First-principles data

## monoclinic yttrium oxytungstate
r²SCAN shifted to the HSE06 gap results
absorption threshold for vertical transitions at α = 1 μm⁻¹: 4.89 eV
theoretical excess of the optical onset over the energy gap: 0.03 eV
absorption threshold for vertical transitions at α = 10 μm⁻¹: 5.05 eV
direct absorption coefficient at 589 nm: 0.00 per μm
limiting efficiency of a 0.5-micrometre-thick solar cell based on the direct absorption spectrum: 0.0 %

## Y3Sc3ReTe2 (P-62m)
DFT (r2SCAN) results
abs. cross section per particle volume (small sphere in water, 400–700 nm): 18 μm²/μm³
abs. cross section per particle volume (small sphere in water, 700–1350 nm): 5.6 μm²/μm³

## Pd6AgAs (C2/m, #12)
DFT (r2SCAN) results
number of electrons in occupied 4d states per Pd atom: 9.3
occupied Pd 4d band center relative to the Fermi level: -2.53 eV
number of electrons in occupied 4d states per Ag atom: 9.8
occupied Ag 4d band center relative to the Fermi level: -4.33 eV
number of electrons in occupied 4s states per As atom: 1.6
occupied As 4s band center relative to the Fermi level: -12.00 eV

## Ag3SnP7 (P2_1/m, #11)
DFT (r2SCAN) results
electron density-of-states effective mass: 0.79 m_e
Nc at room temperature: 1.8e+19 cm⁻³
spacing of the two lowest CBs: 0.38 eV
hole effective mass mh*: 0.66 m_e
m*_DOS,h: 1.2 m_e
VB effective density of states at room temperature: 3.2e+19 cm⁻³

## Y2Ni4SbAs3 (P-4m2)
DFT (r2SCAN) results
plasma frequency: 3.42 eV
r.m.s. Fermi speed: 3.83 ×10⁵ m/s
ρ0λ product: 18.3 ×10⁻¹⁶ Ω m²

## BaSrY4Cu2O10 (Pmc2_1, #26)
DFT (r2SCAN) results
electron density-of-states effective mass: 14 m_e
Nc at room temperature: 1.3e+21 cm⁻³
energy of the next same-spin conduction band above the lowest conduction band: 0.00 eV
hole effective mass mh*: 20 m_e
m*_DOS,h: 16 m_e
VB effective density of states at room temperature: 1.5e+21 cm⁻³

## Ba3Al2N4 (C2/c)
r²SCAN+SOC results
spin-orbit-induced spin splitting in the valence band: 0.00 meV
k-linear spin-splitting coefficient of the valence band: 0.00 eV Å
conduction-band spin splitting: 0.00 meV
CB spin-splitting coefficient α: 0.00 eV Å

## Ag2NiNpO6 (R-3)
r²SCAN+U results
V/N: 12 Å3/atom